Within TASK, the (100) surface of GaAl4PSb4 in Imm2 (6.4 Å film) is found to have a calculated smallest direct gap of 0.837 eV.

Within HSE06, a (11-20) slab of hexagonal ScSH in P-6m2 (8.7 Å thick film) is found to have a calculated smallest direct gap of 2.420 eV.